[r²SCAN+rVV10] Cu cluster with 2 atoms on W(110), most stable structure located, not reacted with the substrate (remark: this method missed its lab check): binding energy per atom against isolated adatoms (positive if bound) = 0.12 eV, energy to detach one atom as an isolated adatom = 0.23 eV, energy per atom relative to the bulk metal = 0.09 eV, binding energy per atom against free atoms (positive if bound) = 4.04 eV